Calculated properties

compound & symmetry & case & theory & remark & result \\
\hline
AuNi2TiZn2 & P4mm, No. 99 & under biaxial strain of -1.6% in the (100) plane & PET-OMAD-S (machine-learned potential) & - & energy difference ΔE with respect to the unstrained lattice -0.303 meV/atom; average in-plane stress (tensile positive) 0.240 GPa \\
CdNaP & P6_3mc, No. 186 & - & PBE0 & - & calculated minimum vertical band gap 1.623 eV \\
InGaSSe & R3m & -1.6% biaxial strain in the (0001) plane & PBE+D3(BJ) & - & volume per atom 24.7 Å^3/atom \\
BiSbSe3 & - & 2D sheet & GGA-PBE & - & unit-cell parameter a 4.119 angstrom; lattice parameter b 7.145 angstrom; avg. NN distance r_NN 2.861 angstrom; thickness between the outermost atoms 6.999 angstrom; shortest Se–neighbor distance in the first coordination shell 2.778 angstrom; d_max from Se to its first coordination shell 3.070 angstrom \\
N2OTi2 & Cmc2_1, No. 36 & under biaxial strain of -2% in the (100) plane & GGA-PBEsol & - & energy difference ΔE with respect to the unstrained lattice 4.831 meV/atom; average in-plane stress (tensile positive) -2.096 GPa \\
CrMnSi2 & Pmn21 & - & DFT-LDA & doubtful: it includes the strain energy of another functional's geometry & ΔH_f -0.29 eV/atom \\
Co3Pd & Imm2, No. 44 & uniaxial strain ε = -3% along [100] & r²SCAN & - & calculated band gap 0.00 eV \\
BiO4Sb & Cmmm, No. 65 & - & GGA-PBE & - & directionally averaged hole effective mass (harmonic mean) 0.712 mₑ \\
CGe2Si2Zr & P3m1, No. 156 & - & PW91 & - & density of electronic states g(E) within roughly 0.2 eV on either side of the Fermi level 0.474 states/eV per atom \\
AlAsGaSb & P3m1, No. 156 & under biaxial strain of +1% in the (0001) plane & HSE & - & calculated band gap 0.99 eV \\
Na2ZnGeO4 & C2221 & - & GGA-PBEsol & - & ΔH_f -1.77 eV/atom \\
AuPd2PtZn4 & Pmmm, No. 47 & - & GGA-PBEsol & - & volume per atom 14.2 Å^3/atom \\